First-principles data

Task: estimate the r²SCAN, with a whole hole result for cubic BeCl$_2$ in No. 205 (element: Be, hole: whole).
Answer: Be K-edge energy at the first inflection point (full core hole) 117.6 eV, position of the first Be K-edge XANES peak (full core hole) 118.0 eV, Be K-edge XANES first-peak cross section (full core hole) 28.360 Mb and position of the beryllium K-edge absorption maximum in the full core-hole (FCH) approximation 118.0 eV